DFT results

rhombohedral NiPt3 [R-3m] by r²SCAN → theoretical density 18.51 g/cm^3, decomposition energy ΔE_d (compound minus competing phases) 55 meV atom⁻¹, atomisation energy per atom 5.47 eV per atom, DOS at the Fermi level 0.90 per eV per atom
tetragonal holmium tetraboride [P4/mbm] by r²SCAN → theoretical density 6.92 g/cm^3, decomposition energy ΔE_d (compound minus competing phases) -128 meV atom⁻¹, DOS at the Fermi level 0.10 per eV per atom [observed: density = 6.87 g/cm³ (tetragonal, theoretical density)]
monoclinic LaNiO3 [P21/c] by r²SCAN → theoretical density 6.15 g/cm^3, decomposition energy ΔE_d (compound minus competing phases) 78 meV atom⁻¹, atomisation energy per atom 5.83 eV per atom [observed: LaNiO3 (perovskite, R-3c): density = 7.212 g/cm³ (from unit-cell volume)]
trigonal Ta2Au2N [P-3m1] by r²SCAN → theoretical density 16.72 g/cm^3, decomposition energy ΔE_d (compound minus competing phases) 126 meV atom⁻¹, atomisation energy per atom 5.96 eV per atom, DOS at the Fermi level 0.36 per eV per atom
trigonal ScZrCoAl3 [P-3m1] by r²SCAN → theoretical density 4.61 g/cm^3, decomposition energy ΔE_d (compound minus competing phases) 7 meV atom⁻¹, atomisation energy per atom 4.75 eV per atom, DOS at the Fermi level 0.37 per eV per atom
tetragonal Ca5Ga2HI [I4/mcm] by GGA-PBEsol → theoretical density 3.36 g/cm^3, DOS at the Fermi level 0.18 per eV per atom
trigonal RbSr2GdSn12O16 [P3] by r²SCAN → theoretical density 5.81 g/cm^3, decomposition energy ΔE_d (compound minus competing phases) 88 meV atom⁻¹, atomisation energy per atom 4.68 eV per atom
orthorhombic CsCuSiTe2S [C2221] by GGA-PBEsol → theoretical density 4.65 g/cm^3, decomposition energy ΔE_d (compound minus competing phases) 85 meV atom⁻¹
tetragonal ScCo7Ga16 [I4/mmm] by r²SCAN → theoretical density 6.96 g/cm^3, decomposition energy ΔE_d (compound minus competing phases) 101 meV atom⁻¹, atomisation energy per atom 3.61 eV per atom, DOS at the Fermi level 0.37 per eV per atom
tetragonal CoGe2O6 [P42/mnm] by r²SCAN+U → theoretical density 6.09 g/cm^3, decomposition energy ΔE_d (compound minus competing phases) 63 meV atom⁻¹
trigonal Ti6N7 [P-3m1] by r²SCAN → theoretical density 5.19 g/cm^3, decomposition energy ΔE_d (compound minus competing phases) 152 meV atom⁻¹, atomisation energy per atom 6.42 eV per atom, DOS at the Fermi level 0.33 per eV per atom
tetragonal Co5Pt4Ge [P4/m] by r²SCAN → theoretical density 14.23 g/cm^3, decomposition energy ΔE_d (compound minus competing phases) 102 meV atom⁻¹, atomisation energy per atom 5.13 eV per atom, DOS at the Fermi level 0.64 per eV per atom